First-principles data

According to r2SCAN+rVV10, polar o-phase (Pca21) ZrO2 containing uncompensated O vacancies at a site concentration of 1.56% ((111) film at 0% biaxial strain, Zr32O63 cell) has an effective coordination of Zr atoms of 6.6, an average bond length lav of Zr of 2.145 Å, an effective coordination of O atoms of 3.4 and an average bond length lav of O of 2.144 Å. At the r2SCAN+rVV10 level, rutile TiO2–ZrO2 with (110) superlattice ordering (2 and 1 cation planes in turn, stress-free, space group P-1) (remark: not checked against measurements; the rutile cell can't hold a distortion that may lower it) shows a Zr-site ECoN of 6, a largest deviation of Zr from its ideal lattice site of 0.00 Å and a largest deviation of O from its ideal lattice site of 0.12 Å. At the r2SCAN+rVV10 level, monoclinic ZrO2 (P21/c) with uncompensated O vacancies on 6.25% of O sites (stress-free, Zr32O60 cell) shows an effective coordination of Zr atoms of 6.3, an average bond length lav of Zr of 2.139 Å, an effective coordination of O atoms of 3.4 and an average bond length lav of O of 2.139 Å. According to r2SCAN+rVV10, monoclinic ZrO2 (P21/c) (clamped to the polar phase's (011) plane at -1% biaxial strain, in its own lowest orientation) has an effective coordination of Zr atoms of 6.4, an average bond length lav of Zr of 2.146 Å, an effective coordination of O atoms of 3.3 and an average bond length lav of O of 2.148 Å. At the r2SCAN+rVV10 level, Zr-substituted perovskite CaTiO3 (3 Zr on Ti sites per 8 formula units) (one quasi-random cell, stress-free, space group P1) (remark: not checked against measurements) shows a Zr-site ECoN of 6, a largest deviation of Zr from its ideal lattice site of 0.02 Å, a mean distance between titanium and its coordinating neighbours of 1.956 Å, a d_min of Ti bonds of 1.864 Å, a Ti-site ECoN of 5.6 and a largest deviation of Ti from its ideal lattice site of 0.13 Å. According to r2SCAN+rVV10, tetragonal (P42/nmc) HfO2 with Zr on 50% of the cation sites (stress-free, one quasi-random Hf16Zr16O64 cell) has an effective coordination of Zr atoms of 6.7, an average bond length lav of Zr of 2.153 Å, an effective coordination of Hf atoms of 6.6, an average bond length lav of Hf of 2.142 Å, an effective coordination of O atoms of 3.3 and an average bond length lav of O of 2.147 Å. According to r2SCAN+rVV10, Ba3Zr2O7 (Ruddlesden-Popper) ((001) film at -2% biaxial strain, space group Ccce) (remark: not checked against measurements) has a Zr-site ECoN of 6, a largest deviation of Zr from its ideal lattice site of 0.03 Å and a largest deviation of O from its ideal lattice site of 0.18 Å. At the r2SCAN+rVV10 level, rutile TiO2 with 1 Zr for Ti in 8 formula units ((001) film at 0% biaxial strain, space group C2/m) (remark: not checked against measurements) shows a Zr-site ECoN of 6, a largest deviation of Zr from its ideal lattice site of 0.00 Å and a largest deviation of O from its ideal lattice site of 0.13 Å. At the r2SCAN+rVV10 level, perovskite-phase CaZrO3 ((110) film at 0% biaxial strain, space group P-1) (remark: not checked against measurements) shows a Zr-site ECoN of 6, a largest deviation of Zr from its ideal lattice site of 0.00 Å and a largest deviation of O from its ideal lattice site of 0.65 Å. At the r2SCAN+rVV10 level, polar orthorhombic (Pca21) HfO2 with Zr on 75% of the cation sites, with the dopants filling adjacent cation planes in turn, normal to the polar phase's a axis (stress-free, Zr24Hf8O64 cell) shows an effective coordination of Zr atoms of 6.8, an average bond length lav of Zr of 2.146 Å, an effective coordination of Hf atoms of 6.8, an average bond length lav of Hf of 2.134 Å, an effective coordination of O atoms of 3.4 and an average bond length lav of O of 2.142 Å. At the r2SCAN+rVV10 level, non-polar orthorhombic (Pbcn) HfO2 with Zr on 25% of the cation sites, with the dopants filling adjacent cation planes in turn, normal to the polar phase's a axis (stress-free, Hf24Zr8O64 cell) shows an effective coordination of Zr atoms of 5.8, an average bond length lav of Zr of 2.093 Å, an effective coordination of Hf atoms of 5.9, an average bond length lav of Hf of 2.082 Å, an effective coordination of O atoms of 2.9 and an average bond length lav of O of 2.085 Å.